We ran r2SCAN+SOC on ZnNb4Si(101) [P4/mcc, no. 124] (7.8 Å film) and found that its N(E) within ~0.2 eV of E_F is 0.811 states/eV per atom. We ran RPA@r2SCAN on MgZrO3 [R3c] and found that its formation energy from the elements is -3.39 eV atom⁻¹. When an antimony dopant on a sulfur site in SnTaS2Se2 [P-3m1, no. 164] (1 in 8) is calculated with HSE06+D3(BJ) (remark: doubtful: it includes the strain energy of another functional's geometry), the substitution energy E_sub is 2.42 eV. When Mg2Zn5O7 [Immm] is calculated with GGA-PBEsol, the calculated maximum gap around the Fermi energy is 1.584 eV and the calculated HOMO-LUMO energy gap ΔE_HL is 1.584 eV. We ran r2SCAN+SOC on Nb7BaO9 [P4/mmm, no. 123] and found that its N(E) within ~0.4 eV of E_F is 0.238 states/eV per atom. When In substituting for Bi in Y6CuBi2 [P31m] (1 in 6) is calculated with r²SCAN, the spin polarisation near the Fermi level is 16.65 % and the largest on-site spin moment is 0.542 μ_B. We ran rSCAN on Al4GaPAs4 [Cm, no. 8] (remark: doubtful: it includes the strain energy of another functional's geometry) and found that its formation energy from the elements is -0.62 eV atom⁻¹. When CoFe2(11-20) [P-6m2, no. 187] (6.1 Å film) is calculated with HSE, the N(E) within ~0.2 eV of E_F is 0.210 states/eV per atom, the spin polarisation near the Fermi level is -3.22 % and the largest on-site spin moment is 3.245 μ_B. When the neutral oxygen vacancy (next to 2 Ta) in BiTa3K4O12 [Im-3m, no. 229] (40-atom cell, from the pure elements) is calculated with HSE (remark: doubtful: it includes the strain energy of another functional's geometry), the ΔE_f is 3.92 eV. When a 2D sheet of TiP2S6 [R3, no. 146] (1 layer) is calculated with HSEsol, the calculated direct band gap is 2.354 eV. When a neutral tantalum-on-gallium antisite in GaCuRhTa [F-43m, no. 216] (32-atom cell, from the pure elements) is calculated with WC (remark: doubtful: it includes the strain energy of another functional's geometry), the ΔE_f is 1.87 eV. We ran HSE on chalcopyrite SnZnN2(110) (10.0 Å film) and found that its calculated band gap is 1.39 eV.